First-principles data

We ran r²SCAN on trigonal VTa3Nb2C3 (space group P3m1) and found that its phonon-limited basal-plane resistivity at 300 K is 24.09 μΩ·cm, its c-axis electron-phonon resistivity at 300 K is 24.89 μΩ·cm, its electron-phonon coupling strength λ is 0.213 and its electron mean free path at 300 K is 12.84 nm.

When hcp indium (space group P63/mmc) (started as Cmcm) is calculated with PET-OMAD-S (machine-learned potential) (remark: doubtful), the relative energy vs. the I4/mmm polymorph is 10.58 meV per atom.

When hexagonal Zr3V3SiAs2 (space group P-62m) is calculated with PBEsol+SOC, the electronic DOS in a window of about ±0.2 eV centered on the Fermi energy is 0.695 states/eV per atom, the largest local spin magnetic moment μ_spin is 1.029 μ_B and the highest atom-resolved orbital moment m_L in absolute value is 0.019 μ_B.

We ran PBEsol on SrCaZnBi2 (space group Cmc21) and found that its bulk modulus K is 36 GPa.

We ran HSE06 on ScIrAg6 (space group Fm-3m) and found that its computed band gap E_g is 0.00 eV.

We ran optB88-vdW on orthorhombic Sr2CaF6 (space group Immm) (remark: doubtful) and found that its harmonic mean of the directional hole effective masses is 2.442 m₀.

We ran r²SCAN on rhombohedral YGaCO (space group R-3m) and found that its wavenumber of the lowest-lying optical phonon at the Brillouin zone centre (negative if imaginary) is 92.02 cm-1, its orientationally averaged electronic relative permittivity ε_r,∞ is 7.541 and its directionally averaged long-wavelength refractive index is 2.746.

When tetragonal K5RbOTe2 (space group I4mm) is calculated with MS0, the mixing energy relative to Rb6OTe2 and K6OTe2 in the Fm-3m structure is 2.437 meV per atom.